Simulation summary

neutral aqueous hydrolysis of SiF3–Ge(SiH3)3 (a cluster mimicking SiGe) at the Si–Ge bond, model with 3 extra explicit waters, reacting associatively in pure water | ωB97M-V/SMD//B3LYP-D4 (remark: this method missed its lab check) | E_el(reactant complex) − E_el(separated reactants) -27.7 kJ/mol | electronic energy ΔE of transition state 1 (hydrogen transfer and Si–O bond formation) referenced to the free reactants 8.9 kJ/mol | electronic energy of INT1 (adduct) relative to the isolated reactants -47.9 kJ/mol | electronic energy of TS2 (Si-Ge bond cleavage) relative to the separated reactants 2.3 kJ/mol | electronic energy of the bond-cleaved second intermediate (new substituent at the center) measured from the reactants at infinite separation -7.4 kJ/mol | ΔE_el of the H-transfer transition state TS3 vs. separated reactants -1.1 kJ/mol
neutral aqueous hydrolysis of Zr(OH)3–OZr(OH)3 (a cluster mimicking ZrO2) at the Zr–O bond, in water alone, 1 additional explicit solvent water, hydrolytic cleavage | ωB97M-V/SMD//B3LYP-D4 (remark: this method missed its lab check; includes the metal's uptake of water; the metal may hold too few waters; forms with a further bridge, which can be much lower, were left out) | E_el(reactant complex) − E_el(separated reactants) -93.1 kJ/mol | TS electronic energy relative to free reactants (Zr-O bond breaking) -37.0 kJ/mol | product complex (PC) electronic energy relative to infinitely separated reactants -36.2 kJ/mol
aqueous Al-N scission with HF as the etching species (AlF2(H2O)-NHAl(OH)2(H2O) cluster for AlN), 3 extra explicit H2O, [etchant] = 1 M, incoming ligand coordinates to the metal first | ωB97M-V/SMD//B3LYP-D4 (remark: this method missed its lab check; includes the metal's uptake of water; the metal may hold too few waters; forms with a further bridge, which can be much lower, were left out) | E_el(reactant complex) − E_el(separated reactants) -97.9 kJ/mol | electronic energy of the first transition state (Al-F bond formation) relative to the separated reactants -74.9 kJ/mol | E_el(intermediate) − E_el(separated reactants) with the bond intact and a new non-H2O ligand on the metal -134.3 kJ/mol | ΔE(TS2, Al–N cleavage + H transfer) vs. separated reactants -67.7 kJ/mol | product complex (PC) electronic energy relative to infinitely separated reactants -184.8 kJ/mol
Si–Br bond scission by OH⁻(aq) in the Si(SiH3)3–Br cluster representing a halogen-etched Si surface, direct reaction in 1 M etchant without forming an adduct, 2 extra explicit solvent waters | ωB97M-V/SMD//B3LYP-D4 (remark: this method missed its lab check) | E_el(reactant complex) − E_el(separated reactants) -25.3 kJ/mol | product complex (PC) electronic energy relative to infinitely separated reactants -160.4 kJ/mol
aqueous oxidation of the Ge-Ge bond of Ge(OGeH3)(GeH3)2-GeH3 (a cluster model of germanium under its native oxide) by peracetic acid, reactants plus 3 explicit H2O, etchant conc. 1 M, multistep oxidative route | ωB97M-V/SMD//B3LYP-D4 (remark: this method missed its lab check) | E_el(reactant complex) − E_el(separated reactants) -49.3 kJ/mol | electronic energy of the first transition state (Ge-O bond formation) relative to the separated reactants 14.3 kJ/mol | adduct-intermediate electronic energy measured from the reactants at infinite separation -42.7 kJ/mol | product complex (PC) electronic energy relative to infinitely separated reactants -424.6 kJ/mol
the aqueous cleavage of the Zn-Se bond of Zn(OH)(H2O)2-SeH (a cluster model of ZnSe) by HF, 3 further explicit waters, etchant at 1 mol/L, a path on which the metal first binds the new group | ωB97M-V/SMD//B3LYP-D4 (remark: this method missed its lab check; includes the metal's uptake of water; the metal may hold too few waters) | E_el(reactant complex) − E_el(separated reactants) -109.1 kJ/mol | electronic energy of the first transition state (Zn-F bond formation) relative to the separated reactants -84.3 kJ/mol | E_el(intermediate) − E_el(separated reactants) with the bond intact and a new non-H2O ligand on the metal -110.2 kJ/mol | electronic energy of TS2 (Zn-Se bond cleavage) relative to the separated reactants -54.8 kJ/mol | product complex (PC) electronic energy relative to infinitely separated reactants -70.0 kJ/mol
SiH2(SiH3)-H + H3O⁺ (aq), acid hydrolysis of the Si-H bond (Si cluster), direct reaction in 1 M etchant without forming an adduct, 3 extra explicit solvent waters | ωB97M-V/SMD//B3LYP-D4 (remark: this method missed its lab check; probably too high, as the hydronium must stay beside the bond) | E_el(reactant complex) − E_el(separated reactants) -16.5 kJ/mol | electronic energy of the transition state in which Si-O forms, Si-H breaks and 2 H are transferred, measured from the separated reactants 78.3 kJ/mol
Si–O bond breaking in SiF3-OAl(OH)2(H2O) (a cluster representing aluminum silicate) via H3O⁺-assisted hydrolysis in water, plus 3 explicit H2O, etchant conc. 1 M, proceeding associatively | ωB97M-V/SMD//B3LYP-D4 (remark: this method missed its lab check; includes the metal's uptake of water; the metal may hold too few waters; forms with a further bridge, which can be much lower, were left out) | E_el(reactant complex) − E_el(separated reactants) -106.9 kJ/mol | electronic energy ΔE of transition state 1 (hydrogen transfer and Si–O bond formation) referenced to the free reactants -89.2 kJ/mol | electronic energy of INT1 (adduct) relative to the isolated reactants -120.4 kJ/mol | relative electronic energy of TS2 (2 H transfers, separated reactants as zero) -77.7 kJ/mol | electronic energy of the second intermediate (adduct) relative to the isolated reactants -105.0 kJ/mol | electronic energy of TS3 (Si–O bond cleavage and H transfer) relative to separated reactants -60.3 kJ/mol
aqueous-phase scission of the germanium–silicon bond in Ge(SiH3)3-SiH3 (a molecular model for SiGe) by the NH2O⁻ ion, direct reaction in 1 M etchant without forming an adduct, 3 extra explicit solvent waters | ωB97M-V/SMD//B3LYP-D4 (remark: this method missed its lab check) | E_el(reactant complex) − E_el(separated reactants) -32.9 kJ/mol | electronic energy ΔE of the intermediate (scissile bond broken, incoming group attached to the center) with respect to the free reactants 61.7 kJ/mol | ΔE_TS2 vs. isolated reactants, Ge-O formation + H transfer 96.8 kJ/mol | product complex (PC) electronic energy relative to infinitely separated reactants -8.1 kJ/mol
aqueous-phase rupture of the Si-H bond of Si(OSiH3)2(SiH3)-H (Si native oxide cluster) by OH⁻ accompanied by N(CH3)4⁺, 3 additional explicit water molecules, 1 M preassociated etchant, associative pathway | ωB97M-V/SMD//B3LYP-D4 (remark: this method missed its lab check) | E_el(reactant complex) − E_el(separated reactants) -38.8 kJ/mol | electronic energy ΔE of transition state 1 (hydrogen transfer and Si–O bond formation) referenced to the free reactants -29.4 kJ/mol | electronic energy of INT1 (adduct) relative to the isolated reactants -88.5 kJ/mol | electronic energy of TS2 (Si-H bond cleavage) relative to the separated reactants -51.9 kJ/mol | electronic energy of the bond-cleaved second intermediate (new substituent at the center) measured from the reactants at infinite separation -53.1 kJ/mol | ΔE_el of the H-transfer transition state TS3 vs. separated reactants -53.5 kJ/mol
the aqueous cleavage of the Si-O bond of Si(OSiH3)2Cl-OSiH3 (a cluster model of SiO2) by water (helped by H3PO4), 3 further explicit waters, etchant at 1 mol/L, associative path | ωB97M-V/SMD//B3LYP-D4 (remark: this method missed its lab check) | E_el(reactant complex) − E_el(separated reactants) -43.2 kJ/mol | electronic energy of the second intermediate (adduct) relative to the isolated reactants -23.5 kJ/mol | ΔE(TS3, Si–O cleavage) relative to isolated reactants -12.1 kJ/mol
aqueous-phase scission of the silicon–oxygen bond in Si(OH)3-OSiH3 (a molecular model for SiO2) by the HF2⁻ ion, plus 6 explicit H2O, etchant conc. 1 M, proceeding associatively | ωB97M-V/SMD//B3LYP-D4 (remark: this method missed its lab check) | E_el(reactant complex) − E_el(separated reactants) -47.0 kJ/mol | electronic energy of the first transition state (Si-F bond formation) relative to the separated reactants -11.5 kJ/mol | adduct-intermediate electronic energy measured from the reactants at infinite separation -41.8 kJ/mol | ΔE(TS2, Si–O cleavage + H transfer) vs. separated reactants -22.1 kJ/mol | product complex (PC) electronic energy relative to infinitely separated reactants -52.3 kJ/mol
N(CH3)4⁺-assisted Ge–Si cleavage by aqueous OH⁻ in the GeH2(OH)-SiH3 model of SiGe, 3 additional explicit water molecules, 1 M preassociated etchant, associative pathway | ωB97M-V/SMD//B3LYP-D4 (remark: this method missed its lab check) | E_el(reactant complex) − E_el(separated reactants) -52.5 kJ/mol | electronic energy ΔE of transition state 1 (hydrogen transfer and Ge–O bond formation) referenced to the free reactants -25.0 kJ/mol | electronic energy of INT1 (adduct) relative to the isolated reactants -43.4 kJ/mol | electronic energy of TS2 (Ge-Si bond cleavage) relative to the separated reactants 18.4 kJ/mol | electronic energy of the bond-cleaved second intermediate (new substituent at the center) measured from the reactants at infinite separation 3.2 kJ/mol | ΔE_el of the H-transfer transition state TS3 vs. separated reactants 34.9 kJ/mol
HF/H3PO4 cleavage of the Si-O bond in Si(OH)2F-OH in water, 3 additional explicit water molecules, 1 M preassociated etchant, associative pathway | ωB97M-V/SMD//B3LYP-D4 (remark: this method missed its lab check) | E_el(reactant complex) − E_el(separated reactants) -43.0 kJ/mol | electronic energy ΔE of transition state 1 (hydrogen transfer and Si–F bond formation) referenced to the free reactants -26.3 kJ/mol | electronic energy of INT1 (adduct) relative to the isolated reactants -60.4 kJ/mol | E_el(TS2, H transfer) − E_el(separated reactants) -43.5 kJ/mol | electronic energy of the second intermediate (adduct) relative to the isolated reactants -48.3 kJ/mol | electronic energy of the third intermediate (an adduct) with respect to the isolated reactants -60.6 kJ/mol
aqueous cleavage of the Ge-H bond of Ge(GeH3)3-H (a cluster model of germanium) by F⁻ with NH4⁺, explicit solvation by 3 extra waters, 1 molar etchant in preassociated form, direct channel, not via an adduct | ωB97M-V/SMD//B3LYP-D4 (remark: this method missed its lab check) | E_el(reactant complex) − E_el(separated reactants) -33.2 kJ/mol | electronic energy of the transition state relative to the separated reactants (Ge-F forms, Ge-H breaks and H transfer) 104.7 kJ/mol | product complex (PC) electronic energy relative to infinitely separated reactants 20.6 kJ/mol
aqueous cleavage of the Si-N bond of Si(OPO(OH)2)(OH)2-NHSiH3 (a cluster model of nitride in phosphoric acid) by H2F3⁻, plus 3 explicit H2O, etchant conc. 1 M, proceeding associatively | ωB97M-V/SMD//B3LYP-D4 (remark: this method missed its lab check) | E_el(reactant complex) − E_el(separated reactants) -82.4 kJ/mol | electronic energy ΔE of transition state 1 (hydrogen transfer and Si–F bond formation) referenced to the free reactants -66.0 kJ/mol | adduct-intermediate electronic energy measured from the reactants at infinite separation -138.8 kJ/mol | electronic energy of TS2 (Si-N bond cleavage) relative to the separated reactants -107.9 kJ/mol | product complex (PC) electronic energy relative to infinitely separated reactants -163.0 kJ/mol
In–N bond cleavage in InCl2(H2O)-NHIn(OH)2(H2O) (a cluster model of InN) by HF together with H3O⁺ in aqueous solution, 3 more waters included explicitly, 1 mol dm⁻³ etchant with its components already associated, metal first takes up the new ligand | ωB97M-V/SMD//B3LYP-D4 (remark: this method missed its lab check; includes the metal's uptake of water; the metal may hold too few waters; forms with a further bridge, which can be much lower, were left out) | E_el(reactant complex) − E_el(separated reactants) -194.2 kJ/mol | electronic energy of the first transition state (In-F bond formation) relative to the separated reactants -174.3 kJ/mol | E_el(intermediate) − E_el(separated reactants) with the bond intact and a new non-H2O ligand on the metal -200.5 kJ/mol | ΔE(TS2, In–N cleavage + H transfer) vs. separated reactants -129.4 kJ/mol
the aqueous cleavage of the Si-O bond of Si(OH)3-OC2H5 (a cluster model of deposited SiO2) by HF, 3 further explicit waters, etchant at 1 mol/L, associative path | ωB97M-V/SMD//B3LYP-D4 (remark: this method missed its lab check) | E_el(reactant complex) − E_el(separated reactants) -39.6 kJ/mol | electronic energy of the first transition state (Si-F bond formation) relative to the separated reactants -3.6 kJ/mol | electronic energy of INT1 (adduct) relative to the isolated reactants -28.6 kJ/mol | relative electronic energy of TS2 (2 H transfers, separated reactants as zero) -23.5 kJ/mol | electronic energy of the second intermediate (adduct) relative to the isolated reactants -54.6 kJ/mol | ΔE(TS3, Si–O cleavage) relative to isolated reactants -49.7 kJ/mol
reaction SiH2(SiH3)-SiH3 + H2O (Si-Si cleavage, aqueous, Si cluster model), direct pathway with no adduct intermediate, in pure water, 2 extra water molecules treated explicitly | ωB97M-V/SMD//B3LYP-D4 (remark: this method missed its lab check) | E_el(reactant complex) − E_el(separated reactants) -18.6 kJ/mol | electronic energy of the transition state relative to the separated reactants (Si-O forms, Si-Si breaks and H transfer) 102.9 kJ/mol | product complex (PC) electronic energy relative to infinitely separated reactants -81.6 kJ/mol
aqueous cleavage of the Si-O bond of SiF-O at a corner of the cube Si8O12, whose other corners bear H (a cluster model of SiO2) by HF, plus 3 explicit H2O, etchant conc. 1 M, proceeding associatively | ωB97M-V/SMD//B3LYP-D4 (remark: this method missed its lab check) | E_el(reactant complex) − E_el(separated reactants) -23.3 kJ/mol | electronic energy of the first transition structure (Si–F formation accompanied by 2 H transfers) measured from the reactants at infinite separation 2.1 kJ/mol | electronic energy of INT1 (adduct) relative to the isolated reactants -21.5 kJ/mol | E_el(TS2, H transfer) − E_el(separated reactants) -0.5 kJ/mol | electronic energy of the second intermediate (adduct) relative to the isolated reactants -3.0 kJ/mol | ΔE(TS3, Si–O cleavage) relative to isolated reactants -3.4 kJ/mol
reaction of HF and H3O⁺ in water with SiH2(SiH3)-H that breaks its Si-H bond (a cluster representing silicon), explicit solvation by 3 extra waters, 1 molar etchant in preassociated form, direct channel, not via an adduct | ωB97M-V/SMD//B3LYP-D4 (remark: this method missed its lab check) | E_el(reactant complex) − E_el(separated reactants) -15.5 kJ/mol | electronic energy of the transition state in which Si-F forms, Si-H breaks and 3 H are transferred, measured from the separated reactants 45.8 kJ/mol | product complex (PC) electronic energy relative to infinitely separated reactants -77.6 kJ/mol
acid hydrolysis of the Si–N bond in the SiCN cluster model SiF3-N(CH3)SiH3 by aqueous H3O⁺, plus 3 explicit H2O, etchant conc. 1 M, proceeding associatively | ωB97M-V/SMD//B3LYP-D4 (remark: this method missed its lab check) | E_el(reactant complex) − E_el(separated reactants) -24.6 kJ/mol | electronic energy of INT1 (adduct) relative to the isolated reactants -18.6 kJ/mol | E_el(TS2, H transfer) − E_el(separated reactants) -8.3 kJ/mol | electronic energy of the second intermediate (adduct) relative to the isolated reactants -46.8 kJ/mol | ΔE_el of the H-transfer transition state TS3 vs. separated reactants -51.6 kJ/mol | electronic energy of the third intermediate (an adduct) with respect to the isolated reactants -80.0 kJ/mol
Si–O bond cleavage in the low-k organosilicate cluster model Si(CH3)2(OH)–OSiH3 by HF2⁻ with NH4⁺ in aqueous solution, 3 additional explicit water molecules, 1 M preassociated etchant, associative pathway | ωB97M-V/SMD//B3LYP-D4 (remark: this method missed its lab check) | E_el(reactant complex) − E_el(separated reactants) -38.5 kJ/mol | electronic energy of the first transition state (Si-F bond formation) relative to the separated reactants 9.3 kJ/mol | adduct-intermediate electronic energy measured from the reactants at infinite separation 0.9 kJ/mol | ΔE(TS2, Si–O cleavage + H transfer) vs. separated reactants 2.6 kJ/mol | product complex (PC) electronic energy relative to infinitely separated reactants -42.0 kJ/mol
acid hydrolysis of the Mo–O bond in the MoO3 cluster model MoO2(OH)-OMoO2OH by aqueous H3O⁺, 2 additional explicit water molecules, 1 M etchant, hydrolysis | ωB97M-V/SMD//B3LYP-D4 (remark: this method missed its lab check; includes the metal's uptake of water; the metal may hold too few waters; forms with a further bridge, which can be much lower, were left out) | E_el(reactant complex) − E_el(separated reactants) -63.3 kJ/mol | electronic energy of the transition state relative to the separated reactants (Mo-O breaks and H transfer) -14.1 kJ/mol | product complex (PC) electronic energy relative to infinitely separated reactants -32.4 kJ/mol